r2SCAN+rVV10 run on triclinic C₂₀H₁₁N₃ in No. 2 finished: hole mass (at 15° from the normal to the ac plane) = 3.3 m_e, hole mass (at 9° from a) = 6.0 m_e, hole mass (at 5° from the normal to the ab plane) = 19 m_e
r²SCAN run on Rb4GeO4 in P21/c finished: hole mass (along b) = 5.3 m_e, hole mass (at 11° from the normal to the bc plane) = 45 m_e
r²SCAN run on trigonal RbTaTeO₆ in No. 163 finished: hole mass (in the ab plane) = 6.8 m_e, hole mass (along c) = 9.3 m_e
r2SCAN+rVV10 run on triclinic C₂₂H₂₂Cl₂S₂ in No. 2 finished: hole mass (at 2° from b) = 2.0 m_e, hole mass (at 26° from the normal to the bc plane) = 6.3 m_e, hole mass (at 7° from [10−1]) = 12 m_e
r2SCAN+rVV10 run on monoclinic C₂H₆O₂N₄ in No. 14 finished: hole mass (at 8° from [101]) = 4.0 m_e, hole mass (along b) = 6.1 m_e, hole mass (at 25° from a) = 20 m_e
r2SCAN+rVV10 run on GaNH2 in P3m1 finished: hole mass (in the ab plane) = 0.79 m_e
r2SCAN+rVV10 run on triclinic C₇H₁₂N₆ in No. 2 finished: hole mass (at 16° from c) = 2.8 m_e, hole mass (at 19° from the normal to the ac plane) = 5.2 m_e, hole mass (at 23° from a) = 19 m_e
r²SCAN run on tetragonal ZnBeSe₂ in No. 115 finished: hole mass (in the ab plane) = 0.51 m_e, hole mass (along c) = 0.65 m_e
r2SCAN+rVV10 run on monoclinic C₁₇H₁₅BrOS in No. 4 finished: hole mass (at 16° from a) = 5.5 m_e, hole mass (at 16° from the normal to the ab plane) = 9.7 m_e, hole mass (along b) = 16 m_e
r²SCAN run on monoclinic PbCd₂F₆ in No. 12 finished: hole mass (along b) = 1.1 m_e, hole mass (along c) = 1.5 m_e
r2SCAN+rVV10 run on rhombohedral Sr₃Bi₂Te₂S₄ in No. 166 finished: hole mass (in the ab plane) = 1.1 m_e, hole mass (along c) = 7.0 m_e
r2SCAN+rVV10 run on monoclinic Cs₂NbSeS₂ in No. 12 finished: hole mass (along b) = 1.3 m_e, hole mass (along c) = 11 m_e
r2SCAN+rVV10 run on BaZrSe2S in P4/mmm finished: hole mass (in the ab plane) = 0.78 m_e, hole mass (along c) = 1.0 m_e
r²SCAN run on monoclinic K₃Ca₂BiO₆ in No. 12 finished: hole mass (at 2° from a) = 3.6 m_e, hole mass (along b) = 4.7 m_e, hole mass (at 2° from the normal to the ab plane) = 8.2 m_e
r2SCAN+rVV10 run on rhombohedral C₁₂H₂₄N₃O₁₂Tb in No. 146 finished: hole mass (in the ab plane) = 30 m_e, hole mass (along c) = 10 m_e
r²SCAN run on orthorhombic Al₅As₃Se₃ in No. 25 finished: hole mass (along a) = 0.41 m_e, hole mass (along c) = 4.8 m_e
r²SCAN run on tetragonal Lu₂CuO₄ in No. 139 finished: hole mass (in the ab plane) = 0.32 m_e
r2SCAN+rVV10 run on triclinic C₈H₁₁N₄NaO₈ in No. 2 finished: hole mass (along a) = 7.3 m_e
r²SCAN run on Rb2HfF6 in P-3m1 finished: hole mass (in the ab plane) = 21 m_e, hole mass (along c) = 8.3 m_e
r2SCAN+U+rVV10 run on monoclinic SnV₂Br₆ in No. 12 finished: hole mass (along b) = 2.8 m_e, hole mass (at 4° from the normal to the bc plane) = 3.0 m_e, hole mass (at 4° from c) = 4.9 m_e
r²SCAN run on PtSO4 in P42/m finished: hole mass (in the ab plane) = 2.5 m_e, hole mass (along c) = 7.5 m_e
r2SCAN+U run on rhombohedral K₂MnGeF₆ in No. 148 finished: hole mass (in the ab plane) = 1.5 m_e, hole mass (along c) = 11 m_e
r²SCAN run on TaO2 in I41/a finished: hole mass (in the ab plane) = 9.3 m_e, hole mass (along c) = 2.7 m_e
r2SCAN+rVV10 run on tetragonal HgCdS₂ in No. 115 finished: hole mass (in the ab plane) = 0.78 m_e, hole mass (along c) = 0.78 m_e
r2SCAN+rVV10 run on rhombohedral RbK₂Au₃As₂ in No. 166 finished: hole mass (in the ab plane) = 0.40 m_e, hole mass (along c) = 2.1 m_e
r2SCAN+rVV10 run on triclinic C₈H₁₅ClN₄O₃ in No. 2 finished: hole mass (at 17° from c) = 4.2 m_e, hole mass (at 14° from a) = 20 m_e
r2SCAN+rVV10 run on orthorhombic PbSn₃Te₄ in No. 65 finished: hole mass (along c) = 0.033 m_e, hole mass (along b) = 0.037 m_e, hole mass (along a) = 0.038 m_e; vs experimental value: Pb0.25Sn0.75Te (alloy): hole mass = 0.316 m_e (6.5e+20 carriers per cm³, 77 K, electric susceptibility mass, p-type, infrared reflectivity); Pb0.25Sn0.75Te (alloy, NaCl type, Fm-3m): hole mass = 0.316 m_e (6.5e+20 carriers per cm³, 77 K, susceptibility mass, p-type, Drude fit, infrared reflectivity)
r2SCAN+rVV10 run on monoclinic CoSI in No. 12 finished: hole mass (along b) = 0.64 m_e, hole mass (at 15° from the normal to the bc plane) = 1.6 m_e, hole mass (at 15° from c) = 6.7 m_e
r2SCAN+U run on Ca2CrVO6 in P21/c finished: hole mass (along a) = 2.5 m_e, hole mass (along b) = 2.7 m_e
r²SCAN run on trigonal Zn₂SnF₆ in No. 162 finished: hole mass (in the ab plane) = 1.3 m_e, hole mass (along c) = 1.1 m_e
r²SCAN run on monoclinic AgGeTaO₅ in No. 15 finished: hole mass (at 15° from [101]) = 4.3 m_e, hole mass (at 10° from [10−1]) = 11 m_e, hole mass (along b) = 11 m_e
r²SCAN run on trigonal Ba₃ZnNp₂O₉ in No. 164 finished: hole mass (in the ab plane) = 4.1 m_e, hole mass (along c) = 18 m_e